Calculated properties

Formula, Space group, Case, Method, Remark, Result
dimolybdenum carbide (Mo₂C), "Pbcn, no. 60", "solute Cr atoms, chemical potentials bounded by the elemental phases or spontaneous vacancy formation, competing compounds not considered", optB86b-vdW on r²SCAN geometries, not checked against measurements, "equilibrium activation energy of diffusion as an interstitial, from its most stable site (Mo-rich) 4.62 eV; equilibrium activation energy of diffusion as an interstitial, from its most stable site (C-rich) 4.90 eV"
hafnium diboride (HfB₂), "P6/mmm, no. 191", "solute Mo atoms, chemical potentials bounded by the elemental phases or spontaneous vacancy formation, competing compounds not considered", DFT (r2SCAN), not checked against measurements; may not be converged with the cell's size; this route is in doubt, "equilibrium activation energy of diffusion as an interstitial, from its most stable site (Hf-rich) 12.69 eV; equilibrium activation energy of diffusion as an interstitial, from its most stable site (B-rich) 15.90 eV"
tantalum nitride (TaN), "P-6m2, no. 187", "solute Cr atoms, chemical potentials bounded by the elemental phases or spontaneous vacancy formation, competing compounds not considered", RPBE on r²SCAN geometries, not checked against measurements, "equilibrium activation energy of diffusion as an interstitial, from its most stable site (Ta-rich) 9.65 eV; equilibrium activation energy of diffusion as an interstitial, from its most stable site (N-rich) 11.54 eV"